First-principles data

With vdW-DF-cx, we obtain for tetragonal PbF4 (space group I4/mmm) (at 2 gigapascals) a computed band gap of 1.38 eV.

With PBEsol, we obtain for orthorhombic Cd2NbC2 (space group Imm2) (lattice fixed to that of Cd2ReC2) a computed band gap of 0.00 eV.

With HSE06, we obtain for HfSnS4 (space group P-3m1) a computed band gap of 1.74 eV.

With PBE, we obtain for cubic LiHgP (space group F-43m) (+1% isotropic strain within the (111) plane) a computed band gap of 0.00 eV.

Calculations on monoclinic WMoTe4 (space group Cm) (at 4 gigapascals) with HSE06@PBE yield a computed band gap of 0.80 eV.

Calculations on tetragonal NaYO2 (space group I4_1/amd) with HSE06@PBE yield a computed band gap of 5.80 eV.

Calculations on rhombohedral InGaAl2O6 (space group R3) with HSE06@PBE yield a computed band gap of 4.61 eV.

Calculations on Bi2RuFeO6 (space group R3) (+3% biaxial strain in the (0001) plane, other dimensions held) with PBEsol yield a computed band gap of 0.00 eV.

With LDA, we obtain for BiFeO3 (space group P4mm) a computed band gap of 0.22 eV.

With PBEsol, we obtain for NiIn2 (space group I4/mmm) a computed band gap of 0.00 eV.

With LDA, we obtain for Sn4S2TeSe (space group Pm) (+1.2% biaxial strain in the (001) plane) a computed band gap of 0.68 eV.

Calculations on PtSi4 (space group P4/nbm) (-3% uniaxial strain along [100]) with PBE yield a computed band gap of 0.00 eV.

Calculations on orthorhombic BN (space group Fmm2) (-0.75% isotropic strain within the (010) plane) with HSE06@PBE yield a computed band gap of 4.65 eV. Experimentally, unstrained BN (hexagonal, P63/mmc) has a band gap of 5.96 eV (indirect).

Calculations on SnSi7Ge8 (space group Cm) (+2.4% biaxial strain in the (100) plane, other dimensions held) with LDA (remark: doubtful: the gap is so narrow that the bands may be crossed or inverted) yield a computed band gap of 0.13 eV.

With PBEsol, we obtain for FeCo2NiB2 (space group Cm) (-2% biaxial strain in the (010) plane) a computed band gap of 0.00 eV.

Calculations on ScGaN2 (space group P3m1) (on the lattice of InGaN2) with GW (G0W0@PBE) yield a computed band gap of 2.57 eV.